Computed values

TiBr4 on 1 ML fcc-site H preadsorbed on Ru(0001), molecular adsorption, coverage 0.99 nm⁻² / r2SCAN+rVV10 / shortest nonbonded distance from adsorbate Br to surface Ru 3.94 Å / largest change in Br-Ti bond length on adsorption 0.005 Å